Computed values

Compound & System & Method & Remark & Result \\
\hline
otherwise Cl-covered Si(001)-2×1 & reaction SiH4(g) → SiH3* + H* (dissociative adsorption) at the two atoms of one dimer (bare Si and bare Si), 2.36 nm² cell & transition-state theory on HSE06-D3(BJ)//r²SCAN+rVV10 with a ωB97M-V cluster correction & r2SCAN+rVV10 missed its lab check on barriers & log10 of the rate coefficient in s⁻¹ for crossing the barrier out of the adsorbed state at 800 °C 10.6; log10 of the rate coefficient in s⁻¹ for crossing the barrier out of the adsorbed state at 1000 °C 10.9 \\
hydroxylated monoclinic-phase ZrO2 (-111), bridging OH site density 4.5 per nm² & reaction O-H* + (O)2Zr(NMe2)2* → (O)3Zr(NMe2)* + HNMe2 (later ligand exchange; following O-H* + Zr(NMe2)4 → O-Zr(NMe2)3* + HNMe2 and then O-H* + O-Zr(NMe2)3* → (O)2Zr(NMe2)2* + HNMe2; the grafted Zr is bonded to four O of the surface), 1.33 nm² supercell & transition-state theory on rev-vdW-DF2//r²SCAN+rVV10 & r2SCAN+rVV10 missed its lab check on barriers; may be largely strain; the products lie above the transition state & log10 k (s⁻¹) for barrier crossing starting from an intermediate, 100 °C 4.8; log10 k (s⁻¹) for barrier crossing starting from an intermediate, 200 °C 6.4; log10 k (s⁻¹) for barrier crossing starting from an intermediate, 300 °C 7.4; log10 k (s⁻¹) for barrier crossing starting from an intermediate, 400 °C 8.2 \\
otherwise H-covered GaN(0001), with one Si atom in the nearest like top site that isn't bonded to the site & reaction CH3* + H* → CH4(g) (recombinative desorption) at two neighbouring top atoms (Ga-CH3 and Ga-H), H on three top atoms in four, 1.05 nm² cell & transition-state theory on RPBE//r²SCAN+rVV10 & r2SCAN+rVV10 missed its lab check on barriers & decadic logarithm of the kinetic constant for passing over the barrier, k in s⁻¹, at 700 °C 0.5; decadic logarithm of the kinetic constant for passing over the barrier, k in s⁻¹, at 900 °C 2.7; decadic logarithm of the kinetic constant for passing over the barrier, k in s⁻¹, at 1100 °C 4.2 \\
clean molybdenum (110) surface & reaction SiCl4 → SiCl3* + Cl* (dissociative adsorption), 1.12 nm² supercell & transition-state theory on rev-vdW-DF2//r²SCAN+rVV10 & r2SCAN+rVV10 missed its lab check on barriers & log10 of the rate coefficient in s⁻¹ for crossing the barrier out of the adsorbed state at 100 °C 11.8; log10 of the rate coefficient in s⁻¹ for crossing the barrier out of the adsorbed state at 200 °C 12.0; log10 of the rate coefficient in s⁻¹ for crossing the barrier out of the adsorbed state at 300 °C 12.0; log10 of the rate coefficient in s⁻¹ for crossing the barrier out of the adsorbed state at 400 °C 12.1 \\